Simulation summary

We ran HSE06@PBE on the (110) facet of c-BAs (15.2 Å thick layer) and found that its calculated lowest direct band-gap energy E_dir is 2.291 eV. Experimentally, bulk BAs (F-43m) has a smallest direct gap of 4.12 eV (298 K, ellipsometry).